Computed values

formula & space group & functional & remark & average volume per atom [Å³/atom] \\
\hline
Fr$_{2}$As$_{3}$ & #69 & DFT (r2SCAN) & - & 42.4 \\
AlGa$_{3}$Sb$_{2}$As$_{2}$ & #38 & DFT (r2SCAN) & doubtful: two programs disagree under PBEsol & 27.2 \\
SrIn$_{5}$ & #65 & DFT (PBEsol) & - & 26.7 \\
AuCu5 & P-62m & DFT (PBEsol) & - & 12.4 \\
Sr$_{5}$N$_{2}$SeS & #8 & DFT (r2SCAN) & - & 26.0 \\
Ti$_{5}$Co$_{4}$Cu & #123 & DFT (r2SCAN) & - & 13.6 \\
ScCuSe$_{2}$ & #156 & DFT (r2SCAN) & - & 20.9 \\
LuAlTa$_{2}$O$_{8}$ & #3 & MACE-MPA-0 (machine-learned potential) & - & 11.6 \\